DFT results

We ran r2SCAN (Freysoldt) on Sn–VO pair (threefold O site) in HfO₂ at Δμ(O) = −3.9 eV and found that its first-electron trap depth is 2.06 eV, its optical trap energy of the first electron is 3.59 eV, its U_eff is -0.531 eV and its binding energy (BE) is 0.379 eV.